Simulation summary

Compound, Symmetry, System, Method, Remark, Result
half-Heusler BiLuPd, "F-43m, cubic", -, r2SCAN, -, lowest optical phonon at the zone centre (negative if imaginary) 114.7 cm⁻¹
rhombohedral BaLaO6RuSr, "R3, rhombohedral", +1.5% strain applied along the [11-20] axis, PBEsol, not the ground state, lowest optical phonon at the zone centre (negative if imaginary) 67.01 cm⁻¹
HgIn2SnI4, C2/m, -, MACE-MPA-0 (machine-learned potential), -, bulk modulus 10 GPa
monoclinic GeH3K, "P2_1/m, monoclinic", -, r2SCAN, -, electron effective mass 0.61 m_e
cubic GeW7, "Pm-3, cubic", at the lattice parameters of V7Ge, r2SCAN, -, resistivity at 300 K 21.1 μΩ cm
tetragonal GaHg2NaS4, "I-42m, tetragonal", -, r2SCAN+D3(BJ)+SOC, -, volume 23.9 Å³/atom
Ag2CdGeS2Se2, Fmm2, -, AM05, -, volume 24.3 Å³/atom
Nb8Cu3Ag, I4mm, -, r2SCAN, -, density of states within about 0.4 eV of the Fermi level 0.743 states/eV per atom; shear modulus (Hill average) 34.56 GPa; Young's modulus (Hill average) 97.12 GPa; highest zone-centre vibration of the computed cell 246.9 cm⁻¹; energy of mixing from Nb2Cu and Nb2Ag in the P4/nmm structure 14.88 meV/atom; Poisson's ratio (Hill average) 0.405